DFT results

| Formula | Case | Method | Remark | Result |
|---|---|---|---|---|
| decomposition HCOOH* → HCO* + OH* at 1.3 (Cp) nm⁻² precoverage on Rh(111) | 1.57 nm² cell | harmonic transition-state theory on RPBE//rev-vdW-DF2 | - | log10 k_fwd (s⁻¹) at 200 °C 4.8; log10 k_fwd (s⁻¹) at 300 °C 6.0; log10 k_fwd (s⁻¹) at 400 °C 6.9; log10 of the reverse rate constant in s⁻¹ at 300 °C, per site at unit coverages 8.8 |
| the reaction Ir(cyclo[CH2CH2CHCHCH2CHCHCH])* → Ir* + cyclo[CH2CH2CHCHCH2CHCHCH]* on Ir(100) | - | harmonic transition-state theory on optB88-vdW//rev-vdW-DF2 | the same calculation in rev-vdW-DF2 missed its lab check on barriers; DFT didn't follow the whole path | log10 k_fwd (s⁻¹) at 200 °C 1.9; log10 k_fwd (s⁻¹) at 300 °C 3.7; log10 k_fwd (s⁻¹) at 400 °C 5.0; log10 of the reverse rate constant in s⁻¹ at 300 °C, per site at unit coverages 3.1 |
| reaction MoCp2Cl2* → Mo(cyclo[CCHCHCHCH])CpCl2* + H* on Mo(110) precovered with 11.4 Si per nm² | 1.75 nm² cell | harmonic transition-state theory on RPBE//rev-vdW-DF2 | the surface itself rearranges; may be too fast, as any rise to the separated fragments isn't counted; the reactant is unbound in this method, so this means little | log10 k_fwd (s⁻¹) at 200 °C 2.4; log10 k_fwd (s⁻¹) at 300 °C 4.2; log10 k_fwd (s⁻¹) at 400 °C 5.5 |